First-principles data

tetragonal KNa₃O₂ (P-4m2, #115) was studied in DFT-PBEsol, where its lowest optical phonon at the zone centre (negative if imaginary) equals 67.08 cm⁻¹, its mean electronic relative permittivity equals 3.296 and its long-wavelength refractive index (mean over directions) equals 1.815.
Ti2C (P42/mnm) was studied in DFT-HSE06 (remark: doubtful: it includes the strain energy of another functional's geometry), where its formation energy equals -0.78 eV/atom.
Within DFT-r2SCAN, monoclinic Na₂In₂S₃Te (C2, #5) is found to have a hole mass (harmonic mean over directions) of 0.660 m_e, a shear modulus (Hill average) of 8.88 GPa, a Young's modulus (Hill average) of 24.01 GPa, a Poisson's ratio (Hill average) of 0.351 and a longitudinal speed of sound in a polycrystal of 3.287 km/s.
Within DFT-PBEsol, trigonal TaMo₂SiC₄ (P3m1, #156) (remark: without LO-TO splitting) is found to have a highest zone-center phonon frequency of 743 cm-1.
Within DFT-PBEsol, orthorhombic Hf₄N₄SO (Cmmm, #65) is found to have a shear modulus (Hill average) of 36.06 GPa, a Young's modulus (Hill average) of 100.1 GPa, a highest zone-centre vibration of the computed cell of 789.1 cm⁻¹, a Poisson's ratio (Hill average) of 0.388, a longitudinal speed of sound in a polycrystal of 5.159 km/s and a transverse speed of sound in a polycrystal of 2.209 km/s.
Ag4Al (Immm) (at 10 GPa) was studied in EAM (force field) (remark: without LO-TO splitting), where its highest zone-center phonon frequency equals 281 cm-1.
trigonal BSeF (P3m1, #156) was studied in rev-vdW-DF2 (remark: without LO-TO splitting), where its highest zone-center phonon frequency equals 1178 cm-1.
Within optB88-vdW, tetragonal NbSiBi (P4/nmm, #129) is found to have a density of states within about 0.2 eV of the Fermi level of 0.355 states/eV per atom.
ZrIrZnIn (F-43m) was studied in TM, where its computed band gap equals 0.00 eV.
Within TM, Sn2GeSi5 (P-42m) is found to have a formation energy of 0.12 eV/atom.
Within DFT-HSE06, tetragonal Cs₅AgCl₄ (I4/mmm, #139) ([001] axis strained uniaxially by -0.8%) is found to have a lowest optical phonon at the zone centre (negative if imaginary) of 16.22 cm⁻¹.
tetragonal NbSiP (P4/nmm, #129) was studied in PET-MAD-S 1.6 (machine-learned potential), where its bulk modulus equals 153 GPa.